First-principles data

compound  space group  case  functional  remark  quadrupolar coupling constant CQ for nitrogen-14 [MHz]  spin density integrated over the atom's Voronoi cell [electrons]
beta-Si3N4  P63/m  interstitial Au, charge -2, spin 1/2, about Cs symmetry, nucleus: N with 4 Si at 1.76 to 2.05 Å, 1.88 Å from the atom with the most spin  r2SCAN on HSE06 geometries  this charge is never the stable one  -0.79  0.131